{"compound": "InGaZnO4 (amorphous)", "system": "O atom (bonded to 2 In and 2 Zn at 1.87 to 2.30 Å), no defects, quench #8", "method": "r2SCAN with semicore states", "remark": "such values missed their lab check; a learned potential made the glass", "quadrupole coupling C_Q of ¹⁷O [MHz]": -2.56}